compound; space group; case; theory; result
Cu2NiSn; #38; +1% (001) biaxial strain; DFT (PBEsol); "distance from copper to the furthest atom in its first coordination sphere 2.964 Å; out-of-plane strain normal to (001) -1.090 %"
CuMnO2; #2; +1.5% uniaxial deformation along [001]; DFT (PBE); "distance from copper to the furthest atom in its first coordination sphere 1.857 Å; mean transverse strain ε_trans -0.669 %"
Ag2CuSn; Pm; -1.2% biaxial strain in the (001) plane; DFT (PBEsol); "distance from copper to the furthest atom in its first coordination sphere 3.101 Å; out-of-plane strain normal to (001) 1.818 %"
Ag3Cu3Sn2; Pmm2; -1% biaxial strain in the (001) plane; DFT (PBEsol); "distance from copper to the furthest atom in its first coordination sphere 3.024 Å; out-of-plane strain normal to (001) 1.565 %"
KCu2NbSe4; #40; external pressure of 2 GPa; DFT (PBE); "distance from copper to the furthest atom in its first coordination sphere 2.433 Å; (V − V_0)/V_0 -7.740 %"
Ru2CuAl; #31; +1.5% (001) biaxial strain; DFT (PBEsol); "distance from copper to the furthest atom in its first coordination sphere 2.715 Å; out-of-plane strain normal to (001) -1.427 %"
CuGaI4; #10; external pressure of 3 GPa; r2SCAN+D3(BJ); "distance from copper to the furthest atom in its first coordination sphere 2.768 Å; (V − V_0)/V_0 -9.534 %"
AuCu5Sn6; C2/m; -1.5% biaxial strain in the (010) plane; DFT (PBE); "distance from copper to the furthest atom in its first coordination sphere 2.811 Å; out-of-plane strain normal to (010) 1.526 %"
Cu2Al2SbPCl2; #5; +0.8% (100) biaxial strain; DFT (PBE); "distance from copper to the furthest atom in its first coordination sphere 2.198 Å; out-of-plane strain normal to (100) -0.850 %"
AgCuAl2; #10; +2.4% (001) biaxial strain; DFT (PBE); "distance from copper to the furthest atom in its first coordination sphere 2.969 Å; out-of-plane strain normal to (001) -2.683 %"
CuZr; #8; -2.4% (100) biaxial strain; DFT (PBEsol); "distance from copper to the furthest atom in its first coordination sphere 3.301 Å; out-of-plane strain normal to (100) 3.889 %"
AgCuPdSn; Pm; +2.4% biaxial strain in the (100) plane; r2SCAN meta-GGA; "distance from copper to the furthest atom in its first coordination sphere 3.128 Å; out-of-plane strain normal to (100) -3.073 %"